r²SCAN predicts that C in an interstitial position in Hf (P6₃/mmc, #194) (most stable site, C next to 6 Hf) has a shortest C-Hf interatomic distance of 2.24 angstrom and a distance from C to the nearest ideal Hf lattice site of 2.23 angstrom.